DFT (r2SCAN) gives cubic monocalcium silicate perovskite in #221 a computed band gap of 4.89 eV. DFT (r2SCAN) gives the (110) surface of intermetallic VCrAl in #107 a surface formation energy of 2.05 J/m2. DFT (r2SCAN) predicts that the (202̄3) surface of intermetallic Nb₂Fe₃Al in #194 has a surface formation energy of 2.70 J/m2. DFT (r2SCAN) predicts that tin germanide (SnGe₂) in #138 has a mass per unit volume of 5.35 g cm⁻³, an energy relative to competing phases of 119 meV atom⁻¹, a cohesive energy per atom of 3.55 eV atom⁻¹ and an electronic DOS g(EF) of 0.04 per eV per atom. r2SCAN+U gives LiNiO₂ (lithium nickel dioxide) in #88 a maximum local magnetic moment of 0.99 μ_B, a μ0M of 0.00 T and an energy gain of the FM state over the most stable alternative spin configuration of -3 meV per magnetic atom. r2SCAN+U gives VMoSiO₅ in #15 a maximal altermagnetic spin-splitting energy of 0.48 eV, an avg. altermagnetic splitting ΔE_avg of 0.064 eV and an energy of the lowest non-altermagnetic order relative to the lowest altermagnetic order of 3.3 meV per magnetic atom. DFT (r2SCAN) predicts that intermetallic SmFe₁₀Al₂ in #71 has an E_f of -0.08 eV atom⁻¹. r2SCAN+rVV10 gives silver mercury indium selenide (AgHg₂InSe₄) in #121 a computed band gap of 0.00 eV. DFT (r2SCAN) gives intermetallic HfNbWFe₃ in #160 a G-modulus of 76 GPa and an E-modulus of 200 GPa. DFT (r2SCAN) gives AgZn2(PO4)2 in P21/c a maximum local magnetic moment of 0.49 μ_B, a μ0M of 0.00 T and an energy gain of the FM state over the most stable alternative spin configuration of -3 meV per magnetic atom. DFT (PBEsol) gives intermetallic Nb₅Fe₃ in #229 a G-modulus of 72 GPa and an E-modulus of 194 GPa. r2SCAN+rVV10 gives chromium tin selenide (Cr₂SnSe₅) in #29 an average volume per atom of 22.3 Å^3/atom.